Calculated properties

At the r2SCAN meta-GGA level, hexagonal Sc$_{6}$NiSn$_{2}$ [P-62m] shows a Fermi-level density of states of 0.66 per eV per atom.
According to r2SCAN meta-GGA, tetragonal Y$_{4}$Fe$_{3}$In$_{16}$ [P4/mmm] has a Fermi-level density of states of 0.40 per eV per atom.
At the r2SCAN meta-GGA level, monoclinic Zn$_{5}$Ga$_{7}$ [C2/m] shows a Fermi-level density of states of 0.32 per eV per atom.
At the r2SCAN meta-GGA level, monoclinic PtAuZn$_{6}$ [C2/m] shows a Fermi-level density of states of 0.24 per eV per atom.
According to r2SCAN meta-GGA, tetragonal CaLa$_{2}$Ni$_{2}$ [P4/mbm] has a Fermi-level density of states of 0.90 per eV per atom.
According to r2SCAN+rVV10, monoclinic Y$_{3}$Se$_{4}$ [C2/m] has a Fermi-level density of states of 0.33 per eV per atom.
At the r2SCAN meta-GGA level, rhombohedral Mg$_{5}$Ag [R32] shows a Fermi-level density of states of 0.26 per eV per atom.
At the r2SCAN meta-GGA level, orthorhombic ordered LaPd$_{3}$As$_{0.5}$P$_{0.5}$ [Pmmn] shows a Fermi-level density of states of 0.37 per eV per atom.
At the r2SCAN meta-GGA level, monoclinic Cu$_{8}$Ga$_{2}$Si [C2/m] shows a Fermi-level density of states of 0.25 per eV per atom.
According to r2SCAN meta-GGA, tetragonal La$_{2}$Rh$_{4}$SnAs$_{3}$ [P-4m2] has a Fermi-level density of states of 0.73 per eV per atom.
At the r2SCAN meta-GGA level, orthorhombic Zr$_{3}$Ni$_{6}$As$_{5}$ [Pmmn] shows a Fermi-level density of states of 0.49 per eV per atom.
At the r2SCAN meta-GGA level, orthorhombic SrLaGe$_{3}$ [Cmcm] shows a Fermi-level density of states of 0.47 per eV per atom.
According to r2SCAN meta-GGA, monoclinic Y$_{2}$CrCoSi$_{2}$C [Cm] has a Fermi-level density of states of 0.40 per eV per atom.
At the r2SCAN meta-GGA level, hexagonal ZrPdAg [P6$_{3}$/mmc] shows a Fermi-level density of states of 0.63 per eV per atom.
At the r2SCAN+U level, cubic Sr$_{4}$NiSb$_{3}$O$_{12}$ [Im-3m] shows a Fermi-level density of states of 0.11 per eV per atom.
At the r2SCAN meta-GGA level, hexagonal ordered Cr$_{2}$Sn$_{0.5}$Ge$_{0.5}$N [P-6m2] shows a Fermi-level density of states of 0.13 per eV per atom.